In2Ta4O11 (space group R-3c) was studied in HSE06 hybrid DFT, where its calculated smallest direct gap equals 2.11 eV and its density ρ equals 8.77 g/cc.
Within BEEF-vdW, AlPS (space group Pnma) is found to have a density ρ of 2.13 g/cc.